Formula & Symmetry & System & Theory & Result & experiment \\
\hline
ZrSi2-type LuGe$_2$ & - & - & r2SCAN+rVV10 & volumetric mass density 9.03 g/cc; energy above the convex hull of competing phases -3 meV/atom; E$_{coh}$ 4.86 eV atom⁻¹; N(E$_F$) 0.35 per eV per atom & - \\
BNH$_2$ & R3m, #160 & - & r2SCAN+rVV10 & volumetric mass density 1.73 g/cc; energy above the convex hull of competing phases 47 meV/atom; E$_{coh}$ 4.60 eV atom⁻¹ & BNH2 (tetragonal, P41212): density = 1.115 g/cm³ (115 K, calculated from lattice parameters) \\
Ca₂CdWO₆ & P2₁/c & - & r2SCAN & volumetric mass density 6.21 g/cc; energy above the convex hull of competing phases 9 meV/atom; E$_{coh}$ 5.66 eV atom⁻¹ & - \\
Sr$_5$Au$_4$ & P2$_1$/c, #14 & - & PBEsol & volumetric mass density 7.51 g/cc; N(E$_F$) 0.52 per eV per atom & - \\
CaVO$_3$(OH) & Cm, #8 & - & r2SCAN & volumetric mass density 3.28 g/cc; energy above the convex hull of competing phases 60 meV/atom; E$_{coh}$ 5.46 eV atom⁻¹ & - \\
Y$_3$MgN & Pm$\bar{3}$m, #221 & - & PBE & volumetric mass density 4.36 g/cc; energy above the convex hull of competing phases 3 meV/atom; E$_{coh}$ 4.59 eV atom⁻¹; N(E$_F$) 1.00 per eV per atom & - \\
antiperovskite Y$_3$TlC & - & - & r2SCAN & volumetric mass density 6.77 g/cc; N(E$_F$) 0.06 per eV per atom & - \\
InSnF$_3$ & Cm, #8 & - & rev-vdW-DF2 & volumetric mass density 4.64 g/cc; energy above the convex hull of competing phases 27 meV/atom & - \\
LuPdIn & P$\bar{6}$2m, #189 & - & r2SCAN & volumetric mass density 10.58 g/cc; energy above the convex hull of competing phases -29 meV/atom; E$_{coh}$ 4.47 eV atom⁻¹; N(E$_F$) 0.70 per eV per atom & - \\
NaTaB$_4$ & P6/mmm, #191 & - & r2SCAN & volumetric mass density 6.68 g/cc; energy above the convex hull of competing phases 2 meV/atom; E$_{coh}$ 6.07 eV atom⁻¹; N(E$_F$) 0.08 per eV per atom & - \\
LiLa$_3$O & Pm$\bar{3}$m, #221 & spin polarization neglected & r2SCAN & volumetric mass density 5.48 g/cc; E$_{coh}$ 4.39 eV atom⁻¹; N(E$_F$) 0.978 per eV per atom & - \\
Zn4AlPS4 & I-4 & - & r2SCAN & volumetric mass density 3.75 g/cc; energy above the convex hull of competing phases 25 meV/atom; E$_{coh}$ 3.38 eV atom⁻¹ & - \\
Cs$_4$Pd$_3$Se$_2$Br$_6$ & C2/m, #12 & - & r2SCAN+rVV10 & volumetric mass density 4.76 g/cc; energy above the convex hull of competing phases 96 meV/atom; E$_{coh}$ 3.25 eV atom⁻¹ & - \\
BaSrNb$_2$O$_7$ & Cmc2$_1$, #36 & - & r2SCAN & volumetric mass density 5.47 g/cc; energy above the convex hull of competing phases 12 meV/atom; E$_{coh}$ 6.51 eV atom⁻¹ & - \\
NaBaP & P4/nmm, #129 & - & r2SCAN+rVV10 & volumetric mass density 3.78 g/cc; energy above the convex hull of competing phases 21 meV/atom; E$_{coh}$ 3.28 eV atom⁻¹ & - \\
CaPd$_2$Sn & Fm$\bar{3}$m, #225 & - & r2SCAN & volumetric mass density 8.12 g/cc; energy above the convex hull of competing phases 64 meV/atom; E$_{coh}$ 4.09 eV atom⁻¹; N(E$_F$) 0.44 per eV per atom & - \\
CsHgScI6 & I-4 & - & r2SCAN+rVV10 & volumetric mass density 4.93 g/cc; energy above the convex hull of competing phases 133 meV/atom; E$_{coh}$ 2.64 eV atom⁻¹ & - \\
beryllium titanate (BeTiO$_3$) & Amm2, #38 & - & r2SCAN & volumetric mass density 2.97 g/cc; energy above the convex hull of competing phases 103 meV/atom; E$_{coh}$ 6.48 eV atom⁻¹ & - \\
LiMn2FeO6 & R3 & - & r2SCAN+U & volumetric mass density 4.74 g/cc & - \\
sodium iodate (NaIO$_3$) & Pnma, #62 & - & r2SCAN & volumetric mass density 4.45 g/cc; energy above the convex hull of competing phases -95 meV/atom; E$_{coh}$ 3.13 eV atom⁻¹ & density = 4.277 g/cm³ (orthorhombic) \\
YZrSb & I4/mmm, #139 & - & PBEsol & volumetric mass density 6.86 g/cc; N(E$_F$) 0.92 per eV per atom & - \\
Na2AgNbSe4 & C2 & - & r2SCAN+rVV10 & volumetric mass density 4.92 g/cc; energy above the convex hull of competing phases 21 meV/atom; E$_{coh}$ 3.78 eV atom⁻¹ & - \\
lead tin fluoride (PbSnF$_4$) & Aem2, #39 & - & r2SCAN+rVV10 & volumetric mass density 6.95 g/cc; energy above the convex hull of competing phases -8 meV/atom; E$_{coh}$ 4.22 eV atom⁻¹ & PbSnF4 (tetragonal, P4/nmm): density = 6.57 g/cm³ (X-ray density) \\
Li2MgZrO4 & Imm2 & - & r2SCAN & volumetric mass density 4.04 g/cc; E$_{coh}$ 5.69 eV atom⁻¹ & - \\
Sn$_2$OF$_2$ & Amm2, #38 & - & r2SCAN+rVV10 & volumetric mass density 5.48 g/cc; E$_{coh}$ 4.23 eV atom⁻¹ & Sn2OF2 (C2/m): density = 5.11 g/cm³ (single crystal, measured density) \\
Cs$_3$BP$_2$ & P2$_1$/c, #14 & spin polarization neglected & r2SCAN+rVV10 & volumetric mass density 3.46 g/cc; E$_{coh}$ 3.20 eV atom⁻¹ & Cs3BP2 (monoclinic): density = 3.548 g/cm³ (single crystal, X-ray density) \\
CuBO$_2$ & I$\bar{4}$2d, #122 & - & r2SCAN & volumetric mass density 5.51 g/cc; E$_{coh}$ 5.54 eV atom⁻¹ & - \\
Ni3Si7P10 & Pmm2 & - & r2SCAN & volumetric mass density 3.28 g/cc; energy above the convex hull of competing phases 33 meV/atom; E$_{coh}$ 4.30 eV atom⁻¹; N(E$_F$) 0.16 per eV per atom & - \\
Cs$_2$Ge$_2$Se$_5$ & C2/c, #15 & - & r2SCAN+rVV10 & volumetric mass density 4.28 g/cc; energy above the convex hull of competing phases -25 meV/atom; E$_{coh}$ 3.42 eV atom⁻¹ & Cs2Ge2Se5 (monoclinic): density = 4.26 g/cm³ (calculated from X-ray cell) \\
KMn2SbSe & I4mm & - & r2SCAN & volumetric mass density 4.33 g/cc; energy above the convex hull of competing phases -11 meV/atom; E$_{coh}$ 3.24 eV atom⁻¹ & - \\
CsCu$_4$As$_2$ & R$\bar{3}$m, #166 & - & r2SCAN & volumetric mass density 6.54 g/cc; energy above the convex hull of competing phases 20 meV/atom; E$_{coh}$ 3.35 eV atom⁻¹; N(E$_F$) 0.28 per eV per atom & - \\
BaTa3Te3 & P63/m & - & PBE & volumetric mass density 8.94 g/cc; E$_{coh}$ 5.38 eV atom⁻¹; N(E$_F$) 0.72 per eV per atom & - \\